DFT results

gas-phase electron-impact dissociative ionization PH3 + e⁻ → H⁺ + PH2 + 2e⁻; r²SCAN-D4//ωB97X-D3(BJ) (remark: not checked against measurements); minimum energy thermochemically required for the reaction at 0 K: 16.96 eV